Calculations on the reaction O-H* + B2H6 → O-BH2* + BH3* + H2 (with further changes of bonds) on methylated amorphous SiO2 (a model of SiOCH), with 2.8 Si-CH3 and 1.4 OH per nm² (1.45 nm² cell, gas at 10 Pa) with transition-state theory on r²SCAN+rVV10 (remark: this method missed its lab check on sticking probabilities; one patch of a glass that a learned potential made; other bonds change too; the slab may have a lower form) yield a Arrhenius activation energy of the reaction from the adsorbed state (250 °C) of 1.07 eV, a log10 of the prefactor of the reaction from the adsorbed state in s⁻¹ (250 °C) of 11.7, a log10 of the rate constant of the reaction from the adsorbed state in s⁻¹ (250 °C) of 1.4, a log10 of the reverse rate constant in s⁻¹ (250 °C) of 3.7 and a log10 of the reaction probability per collision (250 °C) of -10.7.

With transition-state theory on ωB97M-V//r²SCAN+rVV10, we obtain for the reaction N-H* + IMe → N* and (IMe·H)* (IMe = 1,3-dimethylimidazol-2-ylidene) on amorphous Si3N4 with 4.3 NH2 and 4.3 NH per nm² (1.16 nm² cell, gas at 10 Pa) (remark: r2SCAN+rVV10 missed its lab check on sticking probabilities; its edge-sharing tetrahedra may be unusually reactive; one patch of a glass that a learned potential made; the slab has a lower form) a Arrhenius activation energy of the reaction from the adsorbed state (250 °C) of 0.54 eV, a log10 of the rate constant of the reaction from the adsorbed state in s⁻¹ (250 °C) of 6.0, a log10 of the reverse rate constant in s⁻¹ (250 °C) of 12.0 and a log10 of the forward rate per site in s⁻¹, ignoring the reverse reaction (250 °C) of 2.7.